Simulation summary

Crystal  Symmetry  Theory  Elastic shear modulus [GPa]  Young's modulus [GPa]
Rh3Cu  I4/mmm, No. 139  r2SCAN meta-GGA  112  291
CaPtSiO5  P2_12_12_1, No. 19  r2SCAN meta-GGA  48  128
Li5AlHF7  P2_13, No. 198  r2SCAN meta-GGA  31  78
K2SbAsF10  P-1, No. 2  r2SCAN+rVV10  10  25
Ti4Al2C3  P-3m1, No. 164  r2SCAN meta-GGA  43  120
MoIn31Sn16Te16  P2, No. 3  r2SCAN+rVV10  16  42
shcherbinaite (V2O5)  -  r2SCAN+D4  38  98
CaTe2O7  P2_12_12_1, No. 19  r2SCAN meta-GGA  30  80